First-principles data

DFT-LDA predicts that Cu<sub>2</sub>HgGeSe<sub>2</sub>Te<sub>2</sub> [Fmm2] has a density of states within about 0.4 eV of the Fermi energy of 0.184 states/eV per atom.
r2SCAN meta-GGA predicts that Ba<sub>Cs</sub> in cesium strontium fluoride [R-3c] (1 out of 6) has an a of 6.748 Å, a c-axis length of 16.29 Å, a mean dopant-site bond length (CN = 3) of 2.723 Å and a ΔV<sub>atom</sub>/V<sub>atom</sub> of -0.122 %.
r2SCAN meta-GGA predicts that Ta<sub>3</sub>W<sub>4</sub>Mo [P4/mmm] has a density of states within about 0.2 eV of the Fermi energy of 0.473 states/eV per atom.
HSE12s predicts that a nanosheet of Sc<sub>2</sub>CF<sub>2</sub> [P-3m1] (4 monolayers) has a calculated E<sub>g</sub> of 1.90 eV.